Simulation summary

When tetragonal KNbO<sub>3</sub> (uniaxial strain ε = -1% along [001]) is calculated with SevenNet-l3i5 (machine-learned potential), the strain energy is 0.372 meV per atom and the uniaxial normal stress (compression negative) is -0.906 GPa. We ran r²SCAN+D3(BJ)-ATM on Zn2HfO4 [C2/m] (+1% biaxial strain in the (010) plane) and found that its strain energy is 1.767 meV per atom and its avg. in-plane stress (+ = tension) is 2.261 GPa. When BeZnGe<sub>2</sub>As<sub>4</sub> [I-4] (uniaxial strain ε = +1% along [110]) is calculated with SevenNet-l3i5+D3(BJ) (machine-learned potential), the strain energy is 0.488 meV per atom and the uniaxial normal stress (compression negative) is 0.741 GPa. We ran BEEF-vdW on CdZn<sub>2</sub>HgSeTe<sub>3</sub> [Cm] (under biaxial strain of +2% in the (001) plane) and found that its strain energy is 3.225 meV per atom and its avg. in-plane stress (+ = tension) is 0.830 GPa. We ran PET-OMat-S (machine-learned potential) on NiAs-type BaO [P63/mmc] (+2.4% uniaxial strain along [1-100]) and found that its strain energy is 2.371 meV per atom and its uniaxial normal stress (compression negative) is 1.540 GPa. When ScZnRhO<sub>4</sub> [Imma] (under biaxial strain of +1.5% in the (100) plane) is calculated with MACE-MPA-0 (machine-learned potential), the strain energy is 3.596 meV per atom and the avg. in-plane stress (+ = tension) is 3.245 GPa. When La<sub>2</sub>AsTe [R-3m] (under biaxial strain of +1% in the (11-20) plane) is calculated with PET-OMat-S (machine-learned potential), the strain energy is 2.110 meV per atom and the avg. in-plane stress (+ = tension) is 1.044 GPa. We ran r²SCAN+SOC on Cs<sub>2</sub>RbMg<sub>3</sub>H<sub>9</sub> [R-3m] (uniaxial strain ε = -3% along [11-20]) and found that its strain energy is 2.253 meV per atom and its uniaxial normal stress (compression negative) is -1.518 GPa. We ran r²SCAN+SOC on Ga<sub>2</sub>S<sub>2</sub>Te [Cc] (uniaxial strain ε = +1.5% along [100]) and found that its strain energy is 0.889 meV per atom and its uniaxial normal stress (compression negative) is 0.711 GPa. When Au<sub>4</sub>Si [I-42m] (uniaxial strain ε = -4.5% along [110]) is calculated with DFT-LDA (remark: doubtful), the strain energy is 9.018 meV per atom. We ran BEEF-vdW on half-Heusler ZrPtSn (uniaxial strain ε = +1.5% along [001]) and found that its strain energy is 1.997 meV per atom and its uniaxial normal stress (compression negative) is 1.921 GPa. When SrY<sub>2</sub>F<sub>8</sub> [C2/m] (uniaxial strain ε = -1% along [001]) is calculated with DFT (PBEsol), the strain energy is 0.559 meV per atom and the uniaxial normal stress (compression negative) is -1.381 GPa. We ran AM05 on 4H-SiC (under biaxial strain of +3% in the (10-10) plane) and found that its strain energy is 29.84 meV per atom and its avg. in-plane stress (+ = tension) is 14.51 GPa. When hexagonal diamond Si (uniaxial strain ε = -1% along [0001]) is calculated with r2SCAN meta-GGA, the strain energy is 1.390 meV per atom and the uniaxial normal stress (compression negative) is -2.224 GPa. When MnPb<sub>2</sub> [I4/mcm] (sheared by +4.5% between the [110] and [001] axes) is calculated with MACE-MPA-0 (machine-learned potential), the strain energy is 2.340 meV per atom and the stress in shear is 0.687 GPa. We ran EAM (force field) on Ta7Mo [Cmmm] (-2.4% biaxial strain in the (010) plane) and found that its strain energy is 14.88 meV per atom and its avg. in-plane stress (+ = tension) is -5.511 GPa.